Simulation summary

a-InGaZnO4 functionalized with OH at 6.9 groups/nm², surface Ga atom (bonded to 4 O, and to N of the adsorbate; 1.1 Å below the adsorbate-free surface's top heavy atom) beside the adsorbed product of the step O-In(NMe2)2* + H2O → O-In(NMe2)(OH)* + HNMe2 (earlier: In(NMe2)3 monomer binds at O-H and loses NMe2 as HNMe2), coverage 0.86 per nm² / HSE06 ΔSCF on r2SCAN+rVV10 geometries (remark: its lab check passed, but had no case like this; one small patch, and a learned potential made the glass; the surface is metastable, as it has a lower form; the product may have lower forms) / Ga 2p3/2 core-level shift with respect to the substrate line: 0.16 eV